First-principles data

Task: estimate the PBEsol on HSE06 geometries result for C on O's site next to N on O's site in HfO2 in Pca21 (charge 0, spin 1/2, on the O site with 4 Hf at a mean 2.18 Å and the O site with 4 Hf at a mean 2.18 Å, about C1 symmetry, nucleus: N with 1 C at 1.45 Å and 4 Hf at 2.13 to 2.53 Å, part of the defect, 1.45 Å from the atom with the most spin) (remark: the electron may be partly the host's own; the sign means little, as η is near 1).
Answer: ¹⁴N NQCC -2.66 MHz

Task: estimate the HSE06-D3(BJ) on r2SCAN+rVV10 geometries result for a bilayer of GaSe-type Ga2SSe (Se-Ga-Ga-S from the bottom) on ZrS2 in AbC AbbA stacking (sites labeled bottom to top, uppercase for anions and lowercase for cations, strained to the same lattice parameter) (remark: not checked against measurements).
Answer: electrostatic potential jump from the vacuum below to the vacuum above -177.4 mV

Task: estimate the PBEsol ΔSCF on r2SCAN+rVV10 geometries result for a surface Ti atom (bonded to 8 Si, and to F of the adsorbate; 0.2 Å above the adsorbate-free surface's top heavy atom) beside reacted CF (split into C (on Si and Ti) and F (on Ti)) on pristine C54 TiSi₂(001) (coverage 0.64 × 10¹⁴ cm⁻²) (remark: its lab check passed, but had no case like this; the thin slab distorts; the surface is metastable, as it has a lower form; other products may be lower).
Answer: Ti 2p3/2 core-level shift with respect to the substrate line 1.06 eV

Q: What does rev-vdW-DF2 give for the reaction HfCp(NH)Cl3* → HfCpCl3* + NH* on Hf/N-terminated HfN(100)?
A: The dTS(Hf-N), breaking bond is 2.96 Å, the imaginary frequency of the transition state (magnitude, rigid slab) is 55 1/cm, the net Bader charge of the adsorbate at the transition state is -1.73 e and the zero-point vibrational energy correction to the forward reaction barrier is -0.02 eV.

Task: estimate the PBEsol on HSE06 geometries result for Al on C's site next to Be on C's site in C in Fd-3m (charge +1, spin 1, about C3v symmetry).
Answer: total aluminum spin population 0.09 electrons, total beryllium spin population 0.02 electrons and total carbon spin population 1.89 electrons

Q: What does HISS + transition-state theory with r2SCAN prefactors give for a-In-W-O (In:W = 5:1) containing an H_i defect (mean across samples) (remark: a learned potential made the glass; the activation energy is too high, to judge by measurements on In-Ga-Zn oxides)?
A: The log10(D [cm²/s]) (q = +1, T = 100 °C) is -20.2, the log10(D [cm²/s]) (q = +1, T = 200 °C) is -16.2, the log10(D [cm²/s]) (q = +1, T = 300 °C) is -13.6 and the log10(D [cm²/s]) (q = +1, T = 400 °C) is -11.7.

Task: estimate the PBE0-D3(BJ)//ωB97X-D3(BJ) result for the gas-phase dissociative electron attachment e⁻ + LaCp2Br → LaCpBr⁻ + Cp (remark: not checked against measurements).
Answer: thermochemical threshold at 0 K 3.47 eV

Q: What does rev-vdW-DF2 give for the reaction Ni(dmap)2* → Ni(dmap)* + dmap* on Ni/Si-terminated NiSi(111) precovered with 3.9 CH3 per nm² (1.54 nm² cell, dmap: 1-dimethylamino-2-propoxide) (remark: the barrier may be far too high, as the path may not begin at the reactant's lowest pose; the saddle has no imaginary mode on a rigid slab; the layer rearranges into a higher form than its reference, and a lower one may exist; DFT didn't follow the whole path)?
A: The dTS(Ni-O), breaking bond is 2.56 Å, the net Bader charge of the adsorbate at the transition state is -1.54 e and the zero-point vibrational energy correction to the forward reaction barrier is 0.02 eV.

Q: What does HSE06 on r2SCAN+rVV10 geometries give for t-HfO₂:Mg (P42/nmc) with 6.25% Mg on the cation sublattice and 3.12% charge-compensating V_O on the O sublattice (coherent with the (111) plane of the polar phase at -2% biaxial strain, in its own most stable orientation, one SQS supercell (Hf₃₀Mg₂O₆₂)) (remark: the same calculation in r2SCAN+rVV10 missed its lab check; the tetragonal cell is distorted, and is tetragonal only on average)?
A: The energy referenced to the polar Pca21 film is -18.8 meV per formula unit.

Q: What does a collision-limit estimate on PBE0-D3(BJ) with Lindemann falloff give for the gas-phase reaction CoH(PF3)4 → CoH(PF3)3 + PF3 (remark: not checked against measurements)?
A: The log10 of the upper limit to the rate constant in s⁻¹ at 300 °C in 100 Pa of N₂ is 2.3.

Q: What does r²SCAN give for an O atom (bonded to 3 Ga; 3.68 Å from the defect) at interstitial H (charge +1; as a hydroxyl; nearest metals Ga at 2.4 Å, Zn at 2.5 Å, Ga at 3.0 Å, Ga at 3.1 Å and Ga at 3.2 Å) in a-GaZnO (Ga:Zn = 5:1) (remark: not checked against measurements; a learned potential made the glass; without the cell's charged background, about 0.2 eV higher per unit of positive charge; with the core hole its sign may differ)?
A: The initial-state contribution to the O 1s binding energy shift from the average over O atoms in the defect-free film is 0.24 eV and the O 1s binding energy shift in the initial-state approximation, relative to the same atom without the defect is 0.03 eV.

Task: estimate the r2SCAN+rVV10 result for a shorted capacitor of wurtzite Al0.86Sc0.14N (0001) between Ni(111) electrodes (8 cation planes thick, ordered alloy with zigzag chains of the rarer cation, fcc Ni strained to fit the film, abrupt single-domain model) (remark: not checked against measurements).
Answer: mid-film out-of-plane polarization as a fraction of the bulk value 101 %

Q: What does HISS give for V_O + 2 H near the m-HfO₂(001)/a-SiO₂ interface (located in the monoclinic-phase HfO₂, 0.2 Å off interface #1) (remark: one site in one model; the same calculation in HSE06 missed its lab check)?
A: The Et − EV (0/-2, m-HfO₂) is 5.83 eV.

Task: estimate the r²SCAN result for an H atom (of a hydroxyl; nearest O at 0.995 and 1.65 Å; its O has Zn at 1.96 Å (which has 5 O), Ga at 2.07 Å (4 O), Zn at 2.09 Å (4 O)) at interstitial H (charge -1; as a hydroxyl; nearest metals Zn at 2.4 Å, In at 2.6 Å, Ga at 2.6 Å, Ga at 2.6 Å and Zn at 2.7 Å) in amorphous In-Ga-Zn oxide (In:Ga:Zn = 1:3:6) (remark: such values missed their lab check, which had only other elements; a learned potential made the glass; metals trap two of the electrons, and in HSE06 such forms are almost never as stable as charge +1).
Answer: ²H QCC (C_Q) 0.199 MHz and asymmetry ηQ of the quadrupole coupling tensor 0.05

Q: What does HSE06 on r2SCAN geometries give for a Ga atom (bonded to 5 O; 2.48 Å from the defect) at interstitial H (charge +1; as a hydroxyl; nearest metals Ga at 2.5 Å, In at 2.6 Å, In at 2.9 Å, In at 3.0 Å and In at 3.1 Å) in amorphous In-Ga oxide (In:Ga = 3:1) (remark: such values missed their lab check; a learned potential made the glass)?
A: The ⁷¹Ga NMR quadrupolar coupling parameter C_Q is 19.0 MHz.

Task: estimate the r²SCAN result for ZrN in Fm-3m (in tension along [210], other stresses relaxed).
Answer: shortest Zr–N bond length at peak stress among bonds present in the unstrained crystal 2.24 Å and largest separation of initially neighbouring zirconium and nitrogen atoms at the highest stress reached 2.56 Å

Q: What does PBEsol give for the band of the Hf-O stretch of O bonded to Hf and Zr (mixed with the Zr-O stretch of O bonded to Hf and Zr; one mode per cell) at the reacting site after the step Zr-O-H* + HfCl4 → Zr-O-HfCl3* + HCl (earlier: ZrCl4 binds at O-H and loses Cl as HCl, then H2O replaces the grafted group's Cl with OH, releasing HCl (three times)) on Q³ α-cristobalite SiO₂(101) surface (4.9 SiOH nm⁻²) (1.6 nm² surface cell) (remark: the product may have lower forms)?
A: The avg. bond length (stretching bonds) is 1.953 Å.

Q: What does r²SCAN give for an O atom (bonded to 2 In and 2 Ga; 2.84 Å from the defect) at an O vacancy holding two H (charge 0; as two H on metals; the missing O was bonded to 2 In and 1 Zn; nearest metals Zn at 2.0 Å, In at 2.1 Å, Zn at 2.9 Å, In at 3.1 Å and Zn at 3.4 Å) in amorphous In-Ga-Zn oxide (In:Ga:Zn = 2:1:2) (remark: not checked against measurements; a learned potential made the glass; includes a lasting rearrangement of the glass; with the core hole its sign may differ)?
A: The initial-state contribution to the O 1s binding energy shift from the average over O atoms in the defect-free film is 0.64 eV and the O 1s binding energy shift in the initial-state approximation, relative to the same atom without the defect is -0.15 eV.

Q: What does ωB97M-V//ωB97X-D3(BJ) give for the gas-phase reaction Mo(MeCp)(CO)(NO) + Si(CH3)(OSiH3)3 → Mo(Si(OSiH3)3)(MeCp)(CH3)(CO)(NO) (second reactant: a molecular model of a methyl; surface modeled: a low-k organosilicate) (remark: not checked against measurements; the path may end in a higher isomer of the product)?
A: The reaction enthalpy ΔHr (298 K) is -68.2 kJ/mol, the ΔGr at 1 bar and 100 °C is 9.6 kJ/mol, the ΔGr at 1 bar and 200 °C is 31.0 kJ/mol, the ΔGr at 1 bar and 300 °C is 52.3 kJ/mol and the ΔGr at 1 bar and 400 °C is 73.5 kJ/mol.

Task: estimate the RPBE result for 2-atom Ta cluster on the Rh(111) surface (lowest-energy structure found, unreacted with the surface) (remark: the same calculation in r2SCAN+rVV10 missed its lab check).
Answer: binding energy per atom relative to isolated adatoms (positive = bound) -0.20 eV, dissociation energy for loss of one atom as an isolated adatom -0.39 eV, formation energy per metal atom (reference: bulk metal) 0.41 eV and average binding energy per atom of the supported cluster, free-atom reference (positive = bound) 7.07 eV

Q: What does HSE06 give for V_O near the GeO₂/Ge(001) interface, model 2 (1.5 Å into the Ge from interface 1, total charge 0, reaction: Ge-Ge + H2O → Ge-OH + H-Ge) (remark: one path at one site in one model; not checked against measurements)?
A: The forward energy barrier is 2.18 eV.

Q: What does RPBE//rev-vdW-DF2 give for *NH₃ + *Cl → *NH₂ + *HCl on ZrAl₃(110) (D0₂₃, Al-terminated)?
A: The ETS − EIS, with the reactants adsorbed separately as the initial state is 1.54 eV.

Task: estimate the r2SCAN+rVV10 result for perovskite BaZrO₃:Ga,Ta (1 Ga_Zr + 1 Ta_Zr per 8 f.u.) (minimum-energy configuration among those examined, no residual stress, sp. gr. P4/m) (remark: not checked against measurements; its symmetry isn't settled).
Answer: effective coordination number of Zr 6, largest Zr displacement magnitude u_max from ideal positions 0.00 Å, average length of the bonds to tantalum 2.000 Å, minimum bond length around Ta 1.993 Å, effective coordination number of Ta 6 and largest Ta displacement magnitude u_max from ideal positions 0.00 Å

Q: What does HSE06 give for Liᵢ in wurtzite beryllium monoxide in P6₃mc, no. 186 (in the lowest-lying minimum on its diffusion path) (remark: not checked against measurements)?
A: The relaxation volume for q = +1, EF at the VBM is 5.0 Å^3 and the Ω_rel for q = +1 with EF at the conduction-band minimum is 13.0 Å^3.

Q: What does HSE06 give for Ge on La's site next to Hf on La's site in hexagonal La2O3 in P-3m1 (in its lowest form at each charge) (remark: not checked against measurements)?
A: The formation enthalpy change ΔHf of the defect (q = +2, EF = E_VBM) at -1.5% hydrostatic volumetric strain is -55 meV, the formation enthalpy change ΔHf of the defect (q = +2, EF = E_VBM) at +1.5% hydrostatic volumetric strain is 27 meV, the E_form(ε_biax = -2%) − E_form(ε_biax = 0), (001) plane, q = +2, EF = EV is -723 meV, the E_form(ε_biax = +2%) − E_form(ε_biax = 0), (001) plane, q = +2, EF = EV is 683 meV, the ΔE_form (-1% strain, uniaxial stress ∥ [100], q = +2, EF at VBM, most stable orientation) is 3 meV and the ΔE_form (+1% strain, uniaxial stress ∥ [100], q = +2, EF at VBM, most stable orientation) is 78 meV.

Task: estimate the r²SCAN result for an added Ta atom in Ti2N in P42/mnm (having taken the site of one Ti, which it pushed off).
Answer: Ta site moment, m(Ta) 0 μ_B, V_rel 13.7 Å^3 and minimum Ta-N distance 2.08 Å

Task: estimate the optB88-vdW//rev-vdW-DF2 result for *HCOOH → *COOH + *H on Mo(321) predosed with fluorine to 10.8 atoms nm⁻² (supercell area of 1.11 nm²) (remark: the same calculation in rev-vdW-DF2 missed its lab check on clean surfaces' barriers; any barrier to entering the layer is left out).
Answer: energy of the activated complex relative to the reactant in the gas phase 0.05 eV

Task: estimate the r²SCAN result for Li and Ta co-doped wurtzite AlN (4.17% and 4.17% of cation sites, respectively) (zero external stress, single Al₄₄Li₂Ta₂N₄₈ SQS cell, concerted ferroelectric switching via layered hexagonal geometry) (remark: not checked against measurements).
Answer: transition-state energy for polarization switching, relative to the initial polar state 168.0 meV per formula unit, relative energy of the reversed state (initial state = 0, dopants not redistributed) 4.8 meV per formula unit and Ps along c (ΔP/2) 130.7 μC cm⁻²

Q: What does r2SCAN on HSE06 geometries give for a nearest-neighbor V_Ge–Hᵢ pair in germanium (at the measured lattice, charge -2, spin 1/2, about Cs symmetry, nucleus: Ge with 4 Ge at 2.46 to 2.52 Å, 4.47 Å from the atom with the most spin, mean of 2 alike) (remark: probably depends on the cell's size; sensitive to the k-mesh; the isotropic part lacks core polarization)?
A: The isotropic ⁷³Ge hyperfine constant is -6.61 MHz and the ⁷³Ge dipolar hyperfine constant T (A∥ = a_iso + 2T) is -0.86 MHz.

Q: What does PBEsol give for Ta adatom at a close-packed Al(100) step (remark: the same calculation in r2SCAN+rVV10 missed its lab check on barriers; the adatom is metastable, as it's lower once it enters or rearranges the surface; it may sink or react before it hops)?
A: The activation energy for adatom hopping along the foot of the step is 0.302 eV.

Q: What does PBEsol on HSE06 geometries give for Ir_Ti in tetragonal strontium titanium trioxide in I4/mcm, no. 140 (charge +2, spin 3/2, about C1 symmetry, nucleus: Ir with 6 O at 1.89 to 1.92 Å, part of the defect and with the most spin) (remark: transition-metal guests' couplings missed their lab check; some of the distortion may be the host's own; the orbital term is left out, and may be large; the isotropic part lacks core polarization)?
A: The anisotropic ¹⁹³Ir hyperfine constant b (A∥ = a + 2b) is 0.07 MHz.

Q: What does RPBE on r2SCAN geometries give for Nbᵢ in CNTi₂ in I4₁/amd, no. 141 (ordered phase of the alloy) (remark: not checked against measurements; it pushes an atom of Ti off its site)?
A: The E_sol(Nb) vs. bulk Nb is 8.63 eV.